First-principles data

## low quartz (SiO$_2$), B interstitial defect, with the pure elements as reservoirs
HSE06 hybrid DFT results
remark: a lower state may be missing; not checked against measurements
formation energy (E$_F$ = E$_g$/2): 3.56 eV
thermodynamically stable charge state at E$_F$ = E$_{VBM}$ + E$_g$/2: 1 e
defect formation energy ΔH$_D$,q (q = +3, E$_F$ = E$_V$): -5.58 eV
defect formation energy ΔH$_D$,q (q = +1, E$_F$ = E$_V$): -0.35 eV
defect formation energy ΔH$_D$,q (q = -1, E$_F$ = E$_V$): 9.30 eV
defect formation energy ΔH$_D$,q (q = -2, E$_F$ = E$_V$): 16.69 eV